DFT results

With RPBE//r²SCAN+rVV10, we obtain for the reaction O-H* + WF6 → O-WF5* + HF (first ligand exchange) on chlorinated α-Al2O3(0001), with 5.1 terminal Cl and 5.1 bridging OH per nm² (1.37 nm² cell) (remark: r2SCAN+rVV10 missed its lab check on barriers; a higher saddle may lie on the way; a lower path may exist; other bonds change too) an energy barrier, largest rise from a minimum to a saddle point of 2.94 eV, a saddle-point energy relative to the reactant asymptote of 3.79 eV, an E_a,rev from an intermediate of 2.39 eV and an overall energy barrier including desorption (largest rise from any state to a subsequent one) of 3.79 eV.
With PBEsol ΔSCF on r²SCAN+rVV10 geometries, we obtain for a Si atom (bonded to 2 H and 2 Cl, and to O of the surface) of intact adsorbed SiH2Cl2 on pristine monoclinic ZrO2(-111) (at a coverage of 0.75/nm²) (remark: not checked against measurements; at best metastable, as a reacted form is lower) a chemical shift of the silicon 2p3/2 binding energy relative to Si with 2 H and 2 Cl neighbours in SiH2Cl2 vapour of -1.95 eV.
With PBEsol+SOC + Landauer transport, we obtain for O at the Σ9 (221)[1-10] symmetric tilt grain boundary in fcc Ir (substituting for Ir, 4.51 solute atoms per nm²) (remark: the same calculation in r2SCAN missed its lab check on pure metals' clean boundaries; may not be converged) an increase in resistance-area product over the clean boundary of 0.298 fΩ m², a resistance-area product of 0.970 fΩ m², an electron reflection coefficient R (mean) of 64.5 % and a conductance per area from the Landauer formula of 0.6652 ×10¹⁵ S/m².
Calculations on Co at the Al site of the Σ11 (113) symmetric tilt grain boundary about [1-10] in L1₂ Al3Sc (areal solute density 1.81 atoms/nm²) with PBEsol + Landauer transport (remark: the same calculation in r2SCAN missed its lab check on pure metals' clean boundaries; the solute hardly binds there; the solute's site lies off the boundary plane; what a magnetic solute adds depends strongly on the functional; the functionals differ on the solute's moment; may not be converged) yield a spin-up specific resistance of 3.72 fΩ m² and a spin-down specific resistance of 3.75 fΩ m².
With LDA on r²SCAN+rVV10 geometries, we obtain for a parallel-plate capacitor of wurtzite-type Al0.67Sc0.33N(0001) with both Ni(111) plates grounded (single-domain film of 8 cation layers, minority cations ordered in zigzag chains, sharp interfaces, fcc Ni electrodes strained to the film lattice) (remark: not checked against measurements) a normal component of the electric field within the film (negative if directed against the polarisation) of 0.5 MV/cm.
Calculations on one N2 molecule in non-crystalline Nb2O5 (at one cell's bottleneck, in a ring of 6 Nb and 6 O atoms, centred 1.72 Å from the nearest atom of the undisturbed glass, closest contact N to O 2.41 Å) with r²SCAN+rVV10 (remark: a learned potential made the glass) yield a jump length across the barrier of 4.2 Å, a largest shift in position of a glass atom from before to after the hop of 1.4 Å, an activation energy for that single hop out of the shallower well (coarser computational settings) of 0.45 eV and a single-jump E_a from the more stable side (coarser settings) of 1.70 eV.
With r²SCAN+rVV10, we obtain for a substrate-free HfO2 film 6 cation layers thick, cut parallel to the (-111) plane of the monoclinic P21/c crystal (with 2 H2O taken up on each face, doped with 1 Ti for Hf per 44 Å² cell, dopants in the middle layers) (remark: not checked against measurements) a solution energy E_sol referenced to rutile-phase TiO2 and monoclinic HfO2 of 0.325 eV per Ti.
Calculations on a Mg–F defect pair (Mg(Si)–F(C)) in 4H-silicon carbide (4H polytype, charge +1, on the Si site with 4 C at 1.88 to 1.89 Å and the C site with 4 Si at 1.88 to 1.90 Å, atom: F with 3 Si at 1.88 to 2.31 Å and 1 Mg at 2.06 Å, part of the defect) with r²SCAN ΔSCF (remark: such values missed their lab check, which had only other elements) yield a F 1s core-level shift with respect to F_C in the +1 charge state of 0.42 eV, an initial-state component of the F 1s XPS chemical shift, referenced to fluorine substituting for carbon in the +1 charge state of 0.66 eV and a final-state contribution to the F 1s core-level shift relative to F on the C site in charge state +1 of -0.24 eV.
With non-spin-polarized r²SCAN+rVV10//rev-vdW-DF2 in VASP, we obtain for the reaction Ti(CH3)Cl3* → Ti(CH3)Cl2* + Cl* on Al3Ti(110) (remark: the same calculation in rev-vdW-DF2 missed its lab check; these minima needn't be the lowest) a ΔE‡_fwd relative to the local minimum adjoining the TS on the reactant side of 0.620 eV and an E_a,rev from the local minimum directly following the TS of 0.015 eV.
With r²SCAN ΔSCF on HSE06 geometries, we obtain for an In atom (bonded to 4 O at 2.04 to 2.11 Å; 1.4 Å from the defect's centre; at the interface) at an O vacancy with added 2 H (charge +2; 1.1 Å into the amorphous SiO2 from the interface) in a stack of a-SiO2-coated a-InGaZnO4 (model structure 2) (remark: atoms' shifts narrowly missed their lab check; one small model of the interface; a final state kept from drawing electrons into an empty level) a ΔE_B(In 3d) referenced to the average line position inside the a-InGaZnO4 layer without the defect of 1.69 eV.
Calculations on an O atom (bonded to 1 Ga and 3 Zn; 3.17 Å from the defect) at an O vacancy (charge 0; the missing O was bonded to 1 Ga and 2 Zn; nearest metals Ga at 1.4 Å, Zn at 1.5 Å, Zn at 1.8 Å, Ga at 3.3 Å and Ga at 3.4 Å) in amorphous Ga-Zn oxide (Ga:Zn = 1:1) with HSE06 on r²SCAN geometries (remark: such values missed their lab check; a learned potential made the glass) yield a C_Q(¹⁷O) of -2.29 MHz.
Calculations on a C–Be defect pair (C(i)–Be(C)) in cubic C (carbon) (space group Fd-3m) (charge -1, spin 1/2, about C1 symmetry, nucleus: C with 3 C at 1.51 to 1.53 Å and 1 Be at 1.65 Å, 2.25 Å from the atom with the most spin) with r²SCAN on HSE06 geometries (remark: this charge is never the stable one) yield a spin-up minus spin-down electron count in the atom's Voronoi cell of 0.059 electrons.
Calculations on the second transition state in the aqueous cleavage of the Si-Si bond of SiH2(OH)-SiH3 (a cluster model of silicon) by F⁻ with NH4⁺ (3 further explicit waters, etchant at 1 mol/L, its parts already together, associative path; at this point: Si-Si breaks) with ωB97M-V/SMD//B3LYP-D4 yield a Si(central)–Si(leaving) Wiberg index of 0.24, an intrinsic atomic orbital partial charge on the central silicon atom of 1.36 e and an IAO charge q(Si) of the leaving atom of -0.24 e.
Calculations on Re replacing Cd in cubic cadmium telluride (spin magnetic moments of 1 and 0 μB in charge states +2 and +1, respectively) with r2SCAN (remark: from an extrapolated curve; such barriers missed their lab check, and real ones can be far lower) yield a classical activation energy for hole capture at charge +1, from the CC diagram of 0.00 eV.
With DD-PBE0 on HSE06 geometries, we obtain for Si on N's site next to Ti on Si's site in beta-Si3N4 (space group P63/m) (charge 0, spin 1/2, on the N site with 3 Si at a mean 1.73 Å, about Cs symmetry) a N↑ − N↓ summed over all N atoms of 0.08 electrons, a N↑ − N↓ summed over all Si atoms of 0.05 electrons and a N↑ − N↓ summed over all Ti atoms of 0.87 electrons.
With r²SCAN-D4/SMD//B3LYP-D4, we obtain for the aqueous cleavage of the Si-Ge bond of Si(OH)-Ge at a corner of a ten-atom cage cut from silicon and capped with H, as on a (111) face, with Si elsewhere (a cluster model of SiGe) by HF2⁻ (1 M etchant, 3 more waters treated explicitly, associative channel) (remark: this method missed its lab check; the change with temperature is unreliable; rough, as its top isn't a saddle; ωB97M-V's barriers for Ge and SiGe are far above those from measured etch rates) a base-10 logarithm of the per-bond Eyring rate in s⁻¹ at 80 °C and an etchant concentration of 1 mol L⁻¹ of 3.7.
Calculations on a surface W atom (bonded to O and 10 W, and to O of the adsorbate; 1.1 Å below the adsorbate-free surface's top heavy atom; one of 4 alike) beside reacted RuO4 (split into O2Ru (on W) and 2 × O (on W)) on W(110)-(2×1)-O (θ = 1/2, 3-fold hollow sites) (at a coverage of 0.88/nm²) with RPBE ΔSCF on r²SCAN+rVV10 geometries (remark: its lab check passed, but had no case like this; other products may be lower) yield a W 4f7/2 core-level binding energy relative to E_F (calibrated against one experimental peak) of 31.73 eV and a W 4f7/2 core-level shift with respect to the substrate line of 0.34 eV.
Calculations on an Al vacancy in the interfacial region of pseudomorphic Al0.25Ga0.75N on GaN(0001) (GaN (000-1) N-face against Al0.25Ga0.75N, interface 2, 6.1 Å into Al0.25Ga0.75N, site bonded to 4 N) with HSE06 (remark: one site in one model; a metastable level; the defect moves or rebonds away from this site; this method missed its lab check; includes rebonding) yield an ε_vert(+3→+2) − E_VBM(GaN) of 2.03 eV, a reorganisation energy released in charge state +2 after vertical charge transition from +3 of 1.16 eV, an ε_vert(+2→+3) − E_VBM(GaN) of -0.34 eV, a reorganisation energy released in charge state +3 after vertical charge transition from +2 of 1.20 eV and an offset ΔQ of the potential energy minima in the configuration coordinate diagram, +3/+2 of 14.2 amu^½ Å.
Calculations on Be replacing Si in tetragonal MoSi2 (molybdenum disilicide) (space group I4/mmm) with r2SCAN yield a local magnetic moment on Be of 0 Bohr magnetons, an Ω_rel of -2.8 Å^3, a nearest Be–Si separation of 2.46 Å and a nearest Be–Mo separation of 2.62 Å.
Calculations on an O atom (in a molecule with no bond to the surface; bonded to C and Hf; one of 4 alike) of intact adsorbed Hf(OMe)4 on α-cristobalite SiO2(101) slab terminated by 2.4 Me3SiO and 2.4 OH groups per nm² of surface (at a coverage of 0.61/nm²) with r²SCAN+rVV10 (remark: one of several forms of this termination) yield an internuclear distance of the oxygen-carbon bond of 1.39 Å, an internuclear distance of the oxygen-hafnium bond of 1.92 Å and a height above the topmost non-hydrogen atom of the adsorbate-free surface of 1.7 Å.
With r2SCAN, we obtain for a Ti–F defect pair (Ti(Mg)–F(O)) in cubic MgO (magnesium oxide) (space group Fm-3m) (lowest formation energy configuration for each q) (remark: the pair may not be bound; not checked against measurements) a relaxation volume in charge state +2 with the Fermi level at the valence band maximum of 6.3 Å^3 and a relaxation volume for q = +2, E_F at the CBM of 25.9 Å^3.
With r2SCAN, we obtain for O in an interstitial position in hexagonal TaSi2 (tantalum disilicide) (space group P6_222) (lowest-energy site, O coordinated by 2 Si) a nearest O–Si separation of 1.68 Å and a shortest distance from O to any Si site of the undistorted host lattice of 1.28 Å.
Calculations on a Sn–P defect pair (Sn(In)–P(In)) in ZB indium phosphide (charge +1, Cs symmetry, local vibrational mode: the 6th highest of 11, mostly of atoms other than the defect's P, in a phonon gap) with r2SCAN yield a maximum single-atom fractional contribution to the kinetic energy of the mode among the 3 phosphorus atoms 2.26 Å from the defect's phosphorus atom of 0.53, a fraction of the mode's kinetic energy on one P atom 2.26 Å from the defect P (2nd largest among 3 such atoms) of 0.19, a mode kinetic energy fraction on the 3rd largest contributor of the 3 P neighbours 2.26 Å from the defect's P of 0.06 and a KE(defect P)/KE(mode) of 0.03.
Calculations on the elementary step Co(CH2CHCH2)(CO)3* → Co(CH2CHCH)(CO)3* + H* on CoSi(100) (Co/Si termination, CH2CHCH2 precoverage 2.6 nm⁻²) (lateral cell area: 1.56 nm²) with r²SCAN+rVV10//rev-vdW-DF2 (remark: the same calculation in rev-vdW-DF2 missed its lab check on clean surfaces' barriers; any barrier to entering the layer is left out; the slab's lower magnetic state isn't used) yield a transition-state level on the energy profile, with the gas-phase reactant as zero of -1.20 eV.
Calculations on a Si atom (in H2ISi; bonded to 2 H and I, and to Ti of the surface) of the adsorbed product of the step SiH2I2 → SiH2I* + I* on clean TiN(100) slab (at a coverage of 0.86/nm²) with RPBE ΔSCF on r²SCAN+rVV10 geometries (remark: not checked against measurements; the program warned about the relaxation's electronic state; the product may have lower forms) yield a vacuum-referenced Si 2p3/2 binding-energy shift (work function of the adsorbate-free surface added) vs. gas-phase SiH2I2 (Si bonded to 2 H and 2 I) of -5.08 eV.
With r²SCAN+rVV10, we obtain for Ruddlesden-Popper Sr5Ti4O13 with 1 K_Sr + 1 Ta_Ti in a supercell of 2 formula units (lowest-energy config. found, stress σ = 0, s.g. C2) (remark: not checked against measurements) a mean Sr–X distance (X = bonded atom) of 2.712 Å, a shortest Sr–ligand distance of 2.504 Å, an effective coordination number (ECN) of strontium of 10.4, a greatest distance of any Sr atom from its ideal site of 0.19 Å, a mean K–X distance (X = bonded atom) of 2.720 Å and a shortest K–ligand distance of 2.535 Å.
With HSE06 on r²SCAN geometries, we obtain for an O atom (bonded to 1 In and 2 Ga; 3.53 Å from the defect) at an O vacancy with one H 3.9 Å away (charge -1; as H on metal; the missing O was bonded to 2 In and 1 Ga; the metals nearest to the vacant site are In at 1.6 Å, In at 2.0 Å, In at 2.9 Å, In at 3.5 Å and Ga at 3.5 Å) in amorphous InGaZnO4 of low density (5.24 g/cm³) (remark: such values missed their lab check; a learned potential made the glass; metals trap two of the electrons, and in HSE06 such forms are almost never as stable as charge +1; the sign means little, as η is near 1) a C_Q(¹⁷O) of 5.02 MHz.
With PBEsol, we obtain for Al substitution for Hf at the (011) twin boundary in m-HfO2 (defect charge -1, 1 atom per 1.13 nm² of GB plane) (remark: not checked against measurements; no finite-size charge correction; the two grains differ in potential) an E_seg,min (from a substitutional site in bulk HfO2, negative if bound) of -1.40 eV.
With transition-state theory on rev-vdW-DF2//r²SCAN+rVV10, we obtain for the etch step (*Ge)GeI3 → *GeI + GeI2(g) (GeI2 leaving; once the site has reacted with 2 HI) on dimerized Ge(100)-(2×1) with one terminal Ge-H bond per dimer atom (1.28 nm² slab model) (remark: r2SCAN+rVV10 missed its lab check on barriers; the products lie above the transition state; this method's largest rise lies between other states) a log10 of the barrier-crossing rate constant in s⁻¹ at 25 °C of 7.3, a log10 of the barrier-crossing rate constant in s⁻¹ at 250 °C of 9.7 and a log10 of the barrier-crossing rate constant in s⁻¹ at 600 °C of 11.0.
Calculations on an O vacancy near the interface of amorphous Al2O3 on monolayer MoS2 (4.4 Å into the amorphous Al2O3 from interface 1, at a site bonded to 3 Al) with r²SCAN+rVV10 (remark: one site in one model; one charge is only metastable; not converged with the cell's size; the same calculation in HSE06 missed its lab check) yield a thermodynamic charge transition level ε(+1/0) relative to the valence band maximum of monolayer MoS2 of 2.20 eV.
Calculations on adsorbed CHCHCCCH on Co/Si-terminated CoSi2(110) with rev-vdW-DF2 (remark: the surface itself rearranges) yield a d_min(C–Si), adsorbate C to surface Si of 1.87 Å, a d_min(C–Co), adsorbate C to surface Co of 1.97 Å, an intramolecular C–H bond length of the adsorbed species of 1.10 Å and a longest intra-adsorbate C-C bond length of 1.48 Å.
Calculations on the surface reaction CH3CH2I* → CH3CHI* + H* over Rh(111) at a Me-amd coverage of 2.5 per nm² (1.57 nm² cell, Me-amd: N,N'-dimethylacetamidinate) with harmonic transition-state theory on RPBE//rev-vdW-DF2 (remark: the barrier may be too high, as the path starts above the reactants' lowest state; any barrier to entering the layer is left out) yield a log10 of the reactive sticking probability at 300 °C, assuming no blocking by the layer of -24.2.